Computed values

We ran rVV10 on Hf2TiS5Se [Cm, No. 8] and found that its hole conductivity effective mass (directional harmonic mean) is 0.633 m_0. When the (10-10) surface of CaPtSn [P-62m] (12.7 Å film) is calculated with SG4 (remark: doubtful: it includes the strain energy of another functional's geometry), the surface energy per unit area is 1.07 J m-2. When S substituting for B in AlB2-type MnB2 [P6/mmm] (1 in 16) is calculated with hybrid DFT (HSE06), the DOS near EF (about ±0.4 eV) is 0.201 states/eV per atom and the maximum spin magnetic moment on a single atom is 3.981 Bohr magnetons. When ScPb2BiO6 (scandium lead bismuth oxide) [P21/c, No. 14] is calculated with DFT (r2SCAN), the formation energy is -1.78 eV atom⁻¹. We ran DFT (PBEsol) on Ti4Co3Pt [C2/m] and found that its volume per atom is 13.3 A^3/atom. When a F atom occupying an O lattice site (F_O) (next to 1 Nb and 2 Ru) in RuNbO4 (ruthenium niobium oxide) [P-421m, No. 113] (1 in 16) is calculated with SevenNet-l3i5 (machine-learned potential), the energy of substitution is -0.54 eV. When the neutral Pt self-interstitial (Pt_i) in TiPt3Si6 (titanium platinum silicide) [P3m1, No. 156] (30-atom cell, from the pure elements) is calculated with MS1 (remark: doubtful: it includes the strain energy of another functional's geometry), the E_f is -0.57 eV. When HfV6Ge6 (hafnium vanadium germanide) [P6/mmm, No. 191] is calculated with DFT (PBEsol), the volume per atom is 14.5 A^3/atom.